Simulation summary

rev-vdW-DF2 predicts that Ti(C₆H₆)₂* → Ti(C₆H₆)* + C₆H₆* on the Si/Ti-terminated C54-TiSi₂(131) surface, indexed with a < b < c (remark: the saddle is mainly another motion than the bond's breaking) has a Ti–C distance in the transition state, breaking bond of 2.32 Å, a magnitude of the TS imaginary frequency with the slab atoms held fixed of 147 cm-1, a net adsorbate charge at the transition state from Bader analysis of 0.02 e and a ZPVE correction to the forward barrier height of -0.05 eV.